Calculated properties

compound	symmetry	case	functional	remark	result	measured
Lu5Ni2Ru4Y	I4/mmm	-	PBEsol	-	cell volume per atom 17.7 Å3/atom	-
NNbTi3	Pm-3m	-	r2SCAN	-	formation energy -0.83 eV atom⁻¹	-
C2LiO2	C2/m	-	PBEsol	-	formation energy -1.12 eV atom⁻¹	-
FeSi5	I4/mcm	(001) biaxial strain, ε = -3%	LDA	-	mean density of states in a window of roughly ±0.4 eV centred on EF 0.501 states/eV per atom	-
CaMgP4Sn2	I-4	-	HSE06	-	calculated min. direct gap 1.996 eV; hole eff. mass (directional harmonic avg.) 0.423 m0	-
AgCuHfHgS4	I-4	-	PET-OMAD-S (machine-learned potential)	without LO-TO splitting	highest phonon wavenumber at q = 0 (without LO–TO splitting) 368 cm^-1	-
BaF2	P4/nmm	uniaxial [110] strain of -1.5%, laterally clamped	PBEsol+D3	doubtful: the pseudopotential, basis or grid may have caused an error	calculated band gap 6.58 eV	unstrained BaF2 (Fm-3m): band gap = 10.6 eV
Bi2MgO4	C2/m	same cell size and shape as CdBi2O4	PBEsol+D3(BJ)	-	hole eff. mass (directional harmonic avg.) 1.180 m0	-